Calculated properties

Ba4Mo3O13 [I-43m, #217]
functional: PBE
volume: 17.7 Å3/atom

CaMgZnN2 [P3m1, #156]
functional: r2SCAN
volume: 12.6 Å3/atom

UPuCl8 [I-4, #82]
functional: r²SCAN+U
net magnetic moment μ: 0.60 μB/atom

SrMnO3 [C2/m, #12]
functional: r2SCAN
ρ: 5.49 g/cm³
formation energy with respect to competing phases: 14 meV atom⁻¹
cohesive energy: 5.33 eV per atom